Relaxed structures from a DFT study of interstitial Si at the C core of the basal 90° Shockley partial in SiC (P63mc)

They can include metastable forms and reference structures, such as a clean host or a free molecule. Learned potentials proposed many of the starting structures, and made any amorphous part.

The defect in the dipole's cell (C448Si449, charge -1, net moment 1 μB), relaxed in r2SCAN:
897
Lattice="19.5304 -20.1947 -1.4829 17.7455 20.1947 1.5496 0 0 12.3107" pbc="T T T"
Si 5.309 -2.237 -0.066
C 19.071 -17.975 -0.015
Si 20.865 -17.347 -0.009
C 20.959 -15.453 0.008
C 15.675 -15.428 -0.006
Si 17.447 -14.805 0.004
Si 22.752 -14.825 0.016
C 17.491 -12.914 0.02
C 22.801 -12.921 0.033
Si 15.73 -12.281 0.017
Si 21.031 -12.289 0.03
Si 26.373 -12.311 0.048
C 10.428 -10.4 0.022
C 15.738 -10.406 0.029
C 21.051 -10.396 0.042
Si 13.966 -9.783 0.027
Si 19.274 -9.768 0.039
C 8.654 -7.923 0.015
C 13.957 -7.912 0.037
Si 10.431 -7.331 0.036
Si 15.72 -7.283 0.041
C 15.694 -5.414 0.049
C 31.808 -5.329 0.031
Si 6.946 -4.801 -0.01
Si 28.184 -4.582 0.036
C 7.016 -2.915 -0.04
C 33.72 -2.822 0.005
C 28.174 -2.607 0.002
Si 31.956 -2.157 -0.015
C 26.392 -10.396 0.053
Si 24.616 -9.749 0.052
C 19.264 -7.875 0.051
C 24.62 -7.834 0.063
C 29.971 -7.836 0.052
Si 21.034 -7.238 0.059
Si 26.403 -7.183 0.065
C 10.436 -5.482 0.054
C 20.993 -5.348 0.075
C 26.392 -5.262 0.078
Si 12.188 -4.837 0.056
Si 17.438 -4.751 0.066
Si 22.759 -4.698 0.086
C 12.183 -2.976 0.086
C 17.363 -2.864 0.078
C 22.655 -2.804 0.113
Si 10.446 -2.35 0.117
Si 15.585 -2.26 0.074
Si 20.834 -2.194 0.1
Si 26.239 -2.077 0.128
C 15.45 -0.372 0.058
C 20.626 -0.31 0.116
Si 13.669 0.218 0.057
Si 18.826 0.311 0.094
Si 24.065 0.372 0.187
C 10.505 -0.49 0.311
C 25.856 -0.22 0.296
C 29.61 -0.197 1.305
C 7.805 -0.423 1.444
C 2.856 -0.318 1.448
Si 4.665 0.299 1.43
Si 31.396 0.383 1.431
Si 18.219 -17.337 1.525
C 18.31 -15.446 1.541
Si 14.822 -14.777 1.535
Si 20.091 -14.815 1.549
Si 7.776 -7.305 1.548
C 7.791 -5.438 1.54
C 4.415 -2.861 1.487
C 30.992 -2.767 1.535
Si 7.857 -2.309 1.517
Si 2.683 -2.213 1.482
Si 34.651 -2.194 1.538
Si 29.207 -2.055 1.502
C 34.849 -0.299 1.502
Si 36.645 0.328 1.521
C 4.87 2.189 1.467
C 31.571 2.273 1.505
Si 6.699 2.788 1.473
Si 33.342 2.879 1.523
Si 28.16 3.028 1.527
C 6.777 4.692 1.505
C 28.172 4.876 1.542
Si 8.588 5.299 1.543
Si 29.94 5.457 1.542
C 8.614 7.225 1.545
C 12.198 9.757 1.548
Si 10.425 10.424 1.542
C 15.794 12.294 1.535
C 21.104 12.294 1.544
Si 17.579 12.922 1.535
Si 22.878 12.911 1.547
Si 12.238 12.96 1.53
C 17.635 14.816 1.519
C 22.916 14.791 1.532
Si 19.425 15.449 1.519
Si 14.091 15.473 1.511
C 19.531 17.346 1.497
Si 17.786 17.989 1.491
C 23.624 -15.467 1.555
C 14.85 -12.896 1.553
C 20.142 -12.918 1.565
C 25.471 -12.938 1.584
Si 13.086 -12.267 1.552
Si 18.376 -12.289 1.562
Si 23.699 -12.293 1.577
C 13.087 -10.403 1.564
C 18.39 -10.404 1.575
C 23.721 -10.39 1.587
Si 11.314 -9.79 1.564
Si 16.618 -9.777 1.572
Si 21.941 -9.758 1.585
Si 27.288 -9.753 1.595
C 11.312 -7.928 1.573
C 16.606 -7.895 1.584
C 21.936 -7.857 1.597
C 27.297 -7.825 1.601
Si 13.076 -7.307 1.581
Si 18.369 -7.258 1.592
Si 23.713 -7.213 1.604
Si 29.08 -7.181 1.589
C 13.069 -5.447 1.595
C 18.331 -5.376 1.607
C 23.681 -5.315 1.621
C 29.094 -5.244 1.577
Si 9.559 -4.843 1.577
Si 14.831 -4.817 1.604
Si 20.085 -4.725 1.618
Si 30.922 -4.67 1.567
Si 25.458 -4.649 1.627
C 9.568 -2.987 1.603
C 14.818 -2.962 1.62
C 19.989 -2.834 1.637
Si 13.07 -2.406 1.624
Si 18.19 -2.221 1.629
C 18.012 -0.336 1.635
Si 9.434 0.247 1.593
Si 16.212 0.276 1.636
C 10.184 2.105 1.587
C 15.95 2.17 1.619
C 21.259 2.228 1.632
C 26.427 2.396 1.636
Si 12.211 2.58 1.61
Si 17.707 2.82 1.619
Si 22.992 2.881 1.638
C 12.183 4.576 1.58
C 17.612 4.711 1.598
C 22.922 4.767 1.606
Si 13.981 5.267 1.586
Si 19.375 5.359 1.6
Si 24.662 5.443 1.595
C 13.971 7.196 1.568
C 19.335 7.254 1.581
C 24.643 7.315 1.578
C 29.948 7.326 1.56
Si 12.189 7.835 1.562
Si 17.549 7.865 1.575
Si 22.868 7.907 1.58
Si 28.177 7.936 1.563
C 17.545 9.759 1.558
C 22.859 9.781 1.567
Si 15.768 10.388 1.552
Si 21.089 10.405 1.56
Si 26.399 10.406 1.57
C 25.371 -2.749 1.663
Si 23.512 -2.159 1.659
C 13.201 -0.586 1.651
C 23.246 -0.28 1.711
Si 21.449 0.335 1.666
Si 11.592 0.014 1.756
Si 26.628 0.551 1.877
Si 28.826 0.552 2.807
Si 5.279 -2.237 3.039
C 10.38 -0.474 3.049
C 5.386 -0.341 3.02
C 32.219 -0.268 2.984
Si 2.009 0.319 2.999
Si 7.147 0.27 3.025
Si 34.012 0.343 3.035
C 2.192 2.21 3.013
C 7.519 2.151 3.043
C 29 2.399 3.045
Si 4.001 2.83 3.019
C 16.875 17.354 3.033
C 19.07 -17.976 3.065
Si 20.863 -17.348 3.074
C 20.959 -15.453 3.088
C 15.675 -15.428 3.071
Si 17.448 -14.806 3.081
Si 22.75 -14.824 3.097
C 17.491 -12.914 3.097
C 22.801 -12.92 3.112
Si 15.73 -12.28 3.095
Si 21.031 -12.289 3.108
Si 26.371 -12.31 3.13
C 10.428 -10.399 3.099
C 15.737 -10.405 3.109
C 21.051 -10.396 3.12
C 26.392 -10.395 3.132
Si 13.966 -9.782 3.108
Si 19.274 -9.768 3.118
Si 24.615 -9.748 3.129
C 8.655 -7.919 3.088
C 13.957 -7.91 3.122
C 19.263 -7.876 3.132
C 24.619 -7.833 3.141
C 29.971 -7.837 3.129
Si 10.427 -7.315 3.107
Si 15.72 -7.286 3.131
Si 21.034 -7.238 3.139
Si 26.402 -7.183 3.143
C 10.427 -5.458 3.116
C 31.808 -5.329 3.108
Si 6.939 -4.793 3.074
Si 12.183 -4.827 3.133
Si 28.184 -4.583 3.113
C 12.172 -2.971 3.142
C 6.993 -2.912 3.056
C 33.722 -2.822 3.082
C 28.174 -2.607 3.079
Si 10.436 -2.332 3.118
Si 31.957 -2.157 3.062
C 34.183 2.234 3.06
Si 9.377 2.755 3.127
Si 30.756 2.946 3.05
C 9.46 4.658 3.107
C 14.915 4.669 3.127
C 20.277 4.736 3.142
C 25.543 4.842 3.134
C 30.802 4.819 3.077
Si 11.284 5.242 3.111
Si 5.897 5.343 3.052
Si 16.691 5.327 3.13
Si 22.029 5.387 3.141
Si 27.296 5.478 3.091
C 11.293 7.186 3.098
C 16.659 7.23 3.114
C 21.995 7.276 3.121
C 27.292 7.34 3.1
Si 14.865 7.835 3.106
Si 9.517 7.85 3.089
Si 20.216 7.884 3.117
Si 25.519 7.931 3.113
C 14.872 9.745 3.09
C 9.531 9.777 3.081
C 20.207 9.77 3.101
C 25.513 9.794 3.109
Si 13.097 10.394 3.084
Si 18.434 10.396 3.094
Si 23.741 10.409 3.103
C 13.121 12.311 3.071
C 18.455 12.294 3.077
C 23.748 12.287 3.09
Si 14.914 12.929 3.069
Si 20.233 12.922 3.079
C 14.967 14.828 3.053
C 20.284 14.811 3.063
Si 22.065 15.439 3.064
Si 16.768 15.455 3.054
C 15.695 -5.42 3.151
C 20.993 -5.349 3.156
C 26.392 -5.262 3.155
Si 17.437 -4.753 3.154
Si 22.758 -4.698 3.166
C 17.365 -2.867 3.173
C 22.654 -2.804 3.194
Si 15.584 -2.265 3.179
Si 20.833 -2.194 3.183
Si 26.24 -2.077 3.205
C 15.464 -0.378 3.203
C 20.623 -0.31 3.202
Si 18.821 0.309 3.186
C 13.229 2.072 3.16
C 18.618 2.202 3.162
C 23.872 2.263 3.183
Si 15.001 2.772 3.15
Si 20.364 2.848 3.166
Si 25.569 2.98 3.172
Si 13.661 0.176 3.285
Si 24.065 0.371 3.264
C 25.856 -0.22 3.373
C 29.611 -0.198 4.382
C 8.012 -0.384 4.489
Si 31.397 0.383 4.508
C 17.956 19.885 4.545
Si 18.217 -17.337 4.603
C 23.619 -15.46 4.641
C 18.309 -15.445 4.619
Si 14.821 -14.777 4.612
Si 20.089 -14.814 4.627
C 14.849 -12.895 4.63
C 20.141 -12.916 4.643
Si 13.085 -12.266 4.63
Si 18.375 -12.289 4.64
C 13.085 -10.401 4.643
Si 11.312 -9.786 4.639
C 11.306 -7.922 4.645
Si 7.779 -7.305 4.622
C 7.798 -5.44 4.611
Si 9.561 -4.822 4.648
Si 30.922 -4.669 4.644
C 4.398 -2.871 4.579
C 30.993 -2.767 4.612
Si 7.879 -2.272 4.58
Si 2.67 -2.215 4.572
Si 34.651 -2.194 4.617
Si 29.208 -2.056 4.579
C 2.813 -0.318 4.557
C 34.848 -0.299 4.581
Si 4.596 0.306 4.56
Si 36.644 0.327 4.603
C 4.846 2.196 4.573
C 31.571 2.273 4.582
Si 6.676 2.803 4.593
Si 33.342 2.879 4.6
Si 28.16 3.028 4.604
C 6.769 4.702 4.603
C 28.172 4.876 4.62
Si 8.584 5.302 4.643
Si 29.941 5.457 4.62
C 8.613 7.226 4.632
C 13.971 7.197 4.646
C 29.948 7.326 4.638
Si 12.188 7.833 4.635
Si 17.548 7.864 4.65
Si 28.176 7.937 4.64
C 12.198 9.755 4.623
C 17.545 9.759 4.633
C 22.859 9.783 4.643
Si 10.425 10.424 4.619
Si 15.768 10.387 4.625
Si 21.089 10.405 4.637
Si 26.399 10.409 4.645
C 15.794 12.294 4.61
C 21.103 12.294 4.621
Si 17.578 12.922 4.612
Si 22.877 12.913 4.625
Si 12.238 12.96 4.607
C 17.634 14.816 4.597
C 22.912 14.792 4.611
Si 19.424 15.449 4.598
Si 14.091 15.473 4.588
C 19.528 17.347 4.577
Si 17.784 17.989 4.57
C 25.468 -12.933 4.666
Si 23.697 -12.291 4.656
C 18.39 -10.404 4.653
C 23.72 -10.388 4.665
Si 16.617 -9.776 4.653
Si 21.94 -9.757 4.663
Si 27.288 -9.752 4.673
C 16.606 -7.895 4.67
C 21.937 -7.856 4.676
C 27.297 -7.824 4.678
Si 13.069 -7.296 4.66
Si 18.368 -7.256 4.674
Si 23.714 -7.213 4.682
Si 29.08 -7.18 4.666
C 13.048 -5.432 4.679
C 18.33 -5.374 4.693
C 23.682 -5.315 4.699
C 29.094 -5.244 4.654
Si 14.796 -4.78 4.683
Si 20.084 -4.724 4.699
Si 25.458 -4.649 4.704
C 9.587 -2.951 4.662
C 14.729 -2.914 4.7
C 19.985 -2.833 4.722
C 25.372 -2.748 4.741
Si 12.948 -2.273 4.704
Si 18.184 -2.217 4.718
Si 23.514 -2.158 4.738
C 12.793 -0.48 4.729
C 18.007 -0.332 4.737
Si 9.861 0.193 4.714
Si 16.199 0.279 4.75
Si 21.452 0.336 4.745
C 10.304 2.068 4.662
C 15.946 2.173 4.695
C 21.261 2.229 4.71
C 26.427 2.396 4.713
Si 12.22 2.63 4.674
Si 17.703 2.821 4.694
Si 22.993 2.882 4.715
C 12.187 4.589 4.654
C 17.61 4.712 4.673
C 22.923 4.768 4.683
Si 13.982 5.271 4.661
Si 19.374 5.359 4.675
Si 24.662 5.444 4.672
C 19.335 7.254 4.657
C 24.643 7.316 4.655
Si 22.868 7.908 4.657
C 23.249 -0.279 4.789
Si 26.63 0.551 4.953
Si 28.827 0.552 5.884
Si 7.241 0.247 6.018
C 19.064 -17.974 6.145
C 15.674 -15.427 6.149
Si 6.938 -4.815 6.139
C 7 -2.946 6.107
Si 5.296 -2.246 6.111
Si 31.957 -2.157 6.139
C 5.445 -0.346 6.079
C 32.217 -0.268 6.062
Si 1.994 0.321 6.098
Si 34.009 0.344 6.113
C 7.569 2.137 6.126
C 2.185 2.214 6.102
C 34.181 2.234 6.138
C 29 2.399 6.122
Si 3.992 2.839 6.113
Si 30.756 2.945 6.128
Si 5.893 5.35 6.141
C 13.121 12.312 6.148
Si 14.914 12.929 6.146
C 14.967 14.828 6.131
C 20.279 14.808 6.142
Si 22.059 15.432 6.147
Si 16.767 15.455 6.132
C 16.874 17.354 6.113
Si 20.855 -17.342 6.155
C 20.954 -15.449 6.167
Si 17.446 -14.805 6.159
Si 22.745 -14.818 6.177
C 17.49 -12.913 6.175
C 22.798 -12.915 6.191
Si 15.729 -12.28 6.173
Si 21.029 -12.287 6.186
Si 26.374 -12.31 6.208
C 10.428 -10.398 6.175
C 15.735 -10.404 6.187
C 21.05 -10.394 6.198
C 26.394 -10.395 6.21
Si 13.964 -9.779 6.184
Si 19.273 -9.767 6.196
Si 24.616 -9.748 6.207
C 8.652 -7.923 6.164
C 13.953 -7.905 6.197
C 19.265 -7.875 6.21
C 24.62 -7.833 6.218
C 29.971 -7.834 6.206
Si 10.423 -7.317 6.179
Si 15.713 -7.271 6.207
Si 21.034 -7.237 6.217
Si 26.403 -7.182 6.22
C 10.416 -5.461 6.189
C 15.677 -5.397 6.226
C 20.994 -5.348 6.234
C 26.393 -5.261 6.233
C 31.808 -5.328 6.186
Si 12.157 -4.8 6.212
Si 17.422 -4.741 6.23
Si 22.759 -4.697 6.243
Si 28.185 -4.582 6.191
C 12.103 -2.925 6.239
C 17.326 -2.852 6.249
C 33.721 -2.822 6.16
C 28.175 -2.607 6.156
Si 15.527 -2.233 6.241
Si 13.434 0.221 6.243
C 13.219 2.124 6.225
C 18.621 2.208 6.238
Si 9.46 2.699 6.212
Si 15.001 2.779 6.22
Si 20.366 2.851 6.242
Si 25.57 2.98 6.249
C 9.482 4.63 6.192
C 14.921 4.679 6.204
C 20.278 4.739 6.218
C 25.544 4.843 6.212
C 30.802 4.819 6.154
Si 11.294 5.258 6.187
Si 16.696 5.332 6.205
Si 22.03 5.389 6.217
Si 27.297 5.478 6.169
C 11.294 7.194 6.176
C 16.662 7.235 6.19
C 21.996 7.276 6.198
C 27.292 7.34 6.177
Si 14.87 7.844 6.18
Si 9.518 7.856 6.169
Si 20.216 7.884 6.193
Si 25.519 7.932 6.19
C 9.532 9.781 6.16
C 14.874 9.751 6.166
C 20.206 9.77 6.177
C 25.513 9.794 6.184
Si 13.097 10.396 6.16
Si 18.433 10.396 6.17
Si 23.742 10.409 6.18
C 18.453 12.293 6.154
C 23.749 12.287 6.166
Si 20.23 12.92 6.157
C 22.656 -2.803 6.272
Si 10.339 -2.342 6.269
Si 20.835 -2.192 6.262
Si 26.241 -2.077 6.283
C 15.326 -0.352 6.278
C 20.63 -0.307 6.281
Si 18.83 0.315 6.266
Si 24.069 0.372 6.341
C 23.873 2.264 6.26
C 25.859 -0.22 6.45
C 9.78 -0.537 6.572
C 8.228 -0.537 7.349
C 29.61 -0.197 7.459
Si 7.882 -2.368 7.637
Si 2.683 -2.215 7.649
C 2.852 -0.317 7.633
Si 4.66 0.304 7.624
Si 31.395 0.383 7.586
C 4.871 2.198 7.646
C 17.946 19.885 7.635
Si 18.214 -17.335 7.682
C 23.62 -15.458 7.713
C 18.307 -15.444 7.697
Si 14.821 -14.777 7.69
Si 20.087 -14.811 7.706
C 14.848 -12.896 7.708
C 20.139 -12.914 7.721
C 25.468 -12.934 7.741
Si 13.085 -12.266 7.707
Si 18.374 -12.287 7.717
Si 23.697 -12.29 7.733
C 13.084 -10.401 7.719
C 18.388 -10.402 7.73
C 23.721 -10.387 7.743
Si 11.312 -9.787 7.715
Si 16.616 -9.773 7.728
Si 21.941 -9.757 7.74
C 11.304 -7.922 7.72
C 16.604 -7.889 7.741
Si 7.772 -7.32 7.7
Si 13.065 -7.292 7.733
Si 18.367 -7.253 7.748
Si 29.08 -7.179 7.745
C 7.787 -5.463 7.689
C 13.038 -5.424 7.749
C 29.094 -5.244 7.732
Si 9.556 -4.878 7.744
Si 30.922 -4.669 7.722
C 4.414 -2.873 7.655
C 30.993 -2.767 7.69
Si 34.648 -2.194 7.696
Si 29.208 -2.055 7.657
C 34.842 -0.299 7.661
Si 36.635 0.329 7.685
C 31.57 2.273 7.66
Si 6.715 2.795 7.658
Si 33.341 2.879 7.678
Si 28.16 3.027 7.682
C 6.779 4.699 7.68
C 12.224 4.654 7.735
C 17.614 4.718 7.75
C 28.172 4.876 7.697
Si 8.598 5.291 7.717
Si 14.009 5.307 7.738
Si 24.663 5.444 7.749
Si 29.941 5.457 7.697
C 8.618 7.222 7.708
C 13.983 7.22 7.724
C 19.337 7.256 7.734
C 24.643 7.316 7.732
C 29.948 7.326 7.715
Si 12.193 7.841 7.713
Si 17.551 7.867 7.727
Si 22.868 7.907 7.733
Si 28.177 7.937 7.717
C 12.199 9.761 7.701
C 17.545 9.761 7.711
C 22.858 9.781 7.72
Si 10.426 10.428 7.696
Si 15.769 10.39 7.703
Si 21.088 10.403 7.714
Si 26.399 10.406 7.722
C 15.793 12.295 7.688
C 21.101 12.29 7.698
Si 17.578 12.922 7.69
Si 22.874 12.905 7.702
Si 12.239 12.961 7.684
C 17.633 14.815 7.675
C 22.909 14.78 7.688
Si 19.422 15.448 7.679
Si 14.091 15.473 7.666
C 19.524 17.344 7.664
Si 17.78 17.988 7.654
Si 27.288 -9.749 7.751
C 21.938 -7.856 7.753
C 27.297 -7.822 7.756
Si 23.715 -7.213 7.759
C 18.326 -5.369 7.764
C 23.683 -5.315 7.776
Si 14.777 -4.76 7.757
Si 20.081 -4.721 7.773
Si 25.459 -4.649 7.782
C 9.57 -3.048 7.794
C 14.685 -2.872 7.777
C 19.978 -2.829 7.793
C 25.374 -2.748 7.818
Si 12.892 -2.266 7.784
Si 18.173 -2.21 7.783
Si 23.517 -2.158 7.814
C 12.591 -0.39 7.838
C 17.988 -0.325 7.795
Si 16.171 0.292 7.783
Si 21.46 0.339 7.82
C 10.485 2.101 7.766
C 15.949 2.187 7.766
C 21.262 2.231 7.787
C 26.427 2.397 7.791
Si 12.298 2.746 7.754
Si 17.707 2.828 7.768
Si 22.994 2.883 7.792
C 22.923 4.769 7.761
Si 19.377 5.362 7.752
C 23.254 -0.278 7.866
Si 10.701 0.207 7.958
Si 26.63 0.551 8.032
Si 7.482 0.22 8.996
Si 28.826 0.552 8.962
C 5.584 -0.347 9.104
C 32.215 -0.268 9.141
C 19.066 -17.973 9.22
Si 20.859 -17.343 9.227
C 15.674 -15.427 9.227
C 20.955 -15.449 9.243
Si 17.446 -14.804 9.237
Si 15.729 -12.28 9.25
C 8.652 -7.927 9.245
Si 6.943 -4.825 9.222
C 7.016 -2.954 9.197
C 33.72 -2.822 9.239
C 28.175 -2.608 9.234
Si 5.325 -2.242 9.178
Si 31.955 -2.157 9.218
Si 2.005 0.323 9.161
Si 34.006 0.344 9.193
C 7.652 2.122 9.165
C 2.188 2.217 9.172
C 34.179 2.235 9.217
C 29 2.399 9.2
Si 3.998 2.841 9.175
Si 30.756 2.945 9.206
C 30.802 4.818 9.232
Si 5.895 5.349 9.21
Si 27.297 5.478 9.246
Si 9.52 7.862 9.243
C 9.532 9.785 9.236
C 14.876 9.757 9.246
Si 13.098 10.398 9.239
Si 18.433 10.396 9.249
C 13.121 12.314 9.226
C 18.454 12.293 9.232
C 23.744 12.277 9.245
Si 14.914 12.929 9.225
Si 20.231 12.919 9.234
C 14.967 14.828 9.209
C 20.282 14.806 9.22
Si 22.065 15.429 9.223
Si 16.766 15.455 9.211
C 16.871 17.353 9.193
Si 22.747 -14.821 9.251
C 17.49 -12.913 9.253
C 22.799 -12.917 9.268
Si 21.03 -12.287 9.263
Si 26.373 -12.307 9.282
C 10.428 -10.399 9.254
C 15.735 -10.405 9.262
C 21.05 -10.395 9.275
C 26.393 -10.393 9.287
Si 13.965 -9.78 9.259
Si 19.274 -9.767 9.272
Si 24.616 -9.747 9.285
C 13.953 -7.906 9.268
C 19.265 -7.875 9.284
C 24.62 -7.833 9.296
C 29.971 -7.834 9.285
Si 10.427 -7.332 9.265
Si 15.712 -7.269 9.277
Si 21.035 -7.237 9.292
Si 26.403 -7.182 9.298
C 10.424 -5.484 9.283
C 15.676 -5.391 9.291
C 20.994 -5.348 9.308
C 26.393 -5.261 9.311
C 31.808 -5.328 9.264
Si 12.162 -4.816 9.293
Si 17.423 -4.74 9.301
Si 22.76 -4.697 9.319
Si 28.184 -4.582 9.269
C 12.115 -2.938 9.326
C 17.328 -2.85 9.316
C 22.656 -2.803 9.346
Si 15.534 -2.234 9.308
Si 20.835 -2.191 9.332
C 15.339 -0.349 9.314
C 20.631 -0.307 9.349
Si 13.514 0.26 9.318
Si 18.832 0.317 9.324
C 13.257 2.156 9.301
C 18.622 2.21 9.312
C 23.873 2.265 9.338
Si 9.537 2.696 9.279
Si 15.03 2.801 9.301
Si 20.367 2.852 9.319
Si 25.57 2.98 9.327
C 9.506 4.631 9.262
C 14.935 4.696 9.283
C 20.278 4.74 9.297
C 25.544 4.843 9.289
Si 11.309 5.28 9.269
Si 16.706 5.341 9.285
Si 22.031 5.389 9.295
C 11.299 7.207 9.256
C 16.667 7.241 9.269
C 21.996 7.277 9.276
C 27.293 7.34 9.255
Si 14.877 7.854 9.261
Si 20.216 7.884 9.272
Si 25.519 7.93 9.268
C 20.206 9.769 9.256
C 25.513 9.793 9.262
Si 23.739 10.404 9.258
Si 10.351 -2.379 9.364
Si 26.241 -2.077 9.361
Si 24.069 0.373 9.42
C 25.859 -0.22 9.529
C 9.964 -0.54 9.664
C 8.314 -0.522 10.449
C 29.609 -0.197 10.538
Si 4.693 0.303 10.642
C 4.418 -2.868 10.718
Si 7.921 -2.354 10.719
Si 2.689 -2.213 10.714
Si 29.207 -2.055 10.735
C 2.873 -0.316 10.679
C 34.845 -0.299 10.737
Si 31.394 0.383 10.665
C 4.881 2.195 10.695
C 31.57 2.273 10.738
Si 6.722 2.78 10.692
C 6.785 4.69 10.738
Si 14.091 15.473 10.745
C 19.527 17.344 10.736
Si 17.783 17.989 10.728
C 17.953 19.886 10.707
Si 18.216 -17.336 10.758
C 23.625 -15.466 10.785
C 18.308 -15.445 10.774
Si 14.821 -14.777 10.768
Si 20.089 -14.813 10.783
C 14.849 -12.896 10.786
C 20.14 -12.916 10.799
C 25.471 -12.938 10.814
Si 13.086 -12.268 10.784
Si 18.375 -12.288 10.795
Si 23.699 -12.293 10.809
C 13.086 -10.403 10.796
C 18.389 -10.403 10.807
C 23.721 -10.389 10.82
Si 11.314 -9.792 10.796
Si 16.617 -9.776 10.802
Si 21.941 -9.758 10.817
Si 27.288 -9.751 10.828
C 11.309 -7.93 10.804
C 16.606 -7.893 10.811
C 21.937 -7.856 10.83
C 27.297 -7.823 10.834
Si 7.775 -7.317 10.782
Si 13.071 -7.303 10.809
Si 18.369 -7.256 10.822
Si 23.714 -7.213 10.837
Si 29.08 -7.18 10.823
C 7.794 -5.457 10.774
C 13.053 -5.439 10.821
C 18.33 -5.372 10.834
C 29.094 -5.244 10.81
Si 9.568 -4.879 10.831
Si 14.792 -4.774 10.834
Si 20.085 -4.723 10.847
Si 30.922 -4.669 10.8
C 30.992 -2.767 10.769
Si 34.649 -2.194 10.773
Si 16.212 0.29 10.833
Si 36.64 0.329 10.758
C 15.955 2.183 10.845
Si 12.32 2.76 10.842
Si 17.712 2.828 10.849
Si 33.34 2.879 10.756
Si 28.16 3.027 10.76
C 12.236 4.661 10.816
C 17.615 4.718 10.831
C 22.923 4.769 10.839
C 28.172 4.876 10.775
Si 8.597 5.305 10.773
Si 14.016 5.312 10.818
Si 19.378 5.362 10.832
Si 24.662 5.444 10.827
Si 29.94 5.457 10.775
C 8.616 7.23 10.777
C 13.986 7.222 10.802
C 19.337 7.256 10.814
C 24.643 7.315 10.811
C 29.948 7.325 10.793
Si 12.195 7.843 10.795
Si 17.552 7.868 10.808
Si 22.868 7.906 10.813
Si 28.177 7.937 10.795
C 12.2 9.762 10.781
C 17.546 9.761 10.791
C 22.858 9.78 10.8
Si 10.426 10.428 10.775
Si 15.769 10.39 10.784
Si 21.088 10.402 10.793
Si 26.398 10.403 10.801
C 15.794 12.295 10.768
C 21.101 12.289 10.777
Si 17.578 12.922 10.768
Si 22.875 12.902 10.78
Si 12.239 12.961 10.763
C 17.634 14.815 10.753
C 22.912 14.778 10.767
Si 19.424 15.448 10.754
C 23.682 -5.315 10.853
Si 25.459 -4.649 10.86
C 9.6 -3.045 10.893
C 14.724 -2.887 10.851
C 19.986 -2.832 10.864
C 25.372 -2.748 10.896
Si 12.947 -2.283 10.855
Si 18.187 -2.215 10.851
Si 23.515 -2.158 10.891
C 12.758 -0.397 10.87
C 18.01 -0.329 10.852
C 23.25 -0.279 10.943
Si 21.454 0.338 10.896
C 10.52 2.109 10.853
C 21.26 2.23 10.864
C 26.427 2.396 10.869
Si 22.993 2.882 10.87
Si 10.931 0.222 11.014
Si 26.629 0.551 11.111
Si 28.826 0.552 12.041
Si 7.368 0.241 12.091
C 5.519 -0.345 12.157
C 32.216 -0.268 12.218
Si 2.019 0.321 12.223
C 7.603 2.132 12.222
C 2.195 2.213 12.242
Si 4.006 2.831 12.24
Si 34.009 0.344 12.269
C 34.181 2.235 12.294
C 29 2.399 12.278
Si 9.46 2.746 12.304
Si 30.756 2.946 12.284
C 9.485 4.658 12.313
C 30.802 4.819 12.31
Si 5.899 5.342 12.278
Si 11.299 5.264 12.347
Si 27.297 5.478 12.324
C 11.297 7.199 12.334
C 16.664 7.236 12.348
C 27.293 7.34 12.333
Si 14.872 7.845 12.344
Si 9.519 7.857 12.32
Si 25.519 7.93 12.346
C 9.532 9.781 12.313
C 14.874 9.751 12.327
C 20.206 9.77 12.335
C 25.513 9.792 12.342
Si 13.098 10.397 12.319
Si 18.433 10.396 12.328
Si 23.74 10.405 12.337
C 13.121 12.313 12.304
C 18.455 12.293 12.311
C 23.746 12.281 12.324
Si 14.914 12.929 12.303
Si 20.232 12.92 12.312
C 14.967 14.828 12.287
C 20.284 14.808 12.296
Si 22.066 15.433 12.296
Si 16.767 15.455 12.288
C 16.873 17.353 12.269
C 13.255 2.104 12.385
C 18.62 2.205 12.393
C 23.871 2.264 12.416
Si 15.025 2.789 12.39
Si 20.365 2.849 12.398
Si 25.569 2.98 12.405
C 14.927 4.682 12.364
C 20.278 4.737 12.376
C 25.543 4.843 12.368
Si 16.701 5.334 12.367
Si 22.03 5.388 12.374
C 21.996 7.275 12.355
Si 20.216 7.884 12.351
C 17.962 19.886 13.776
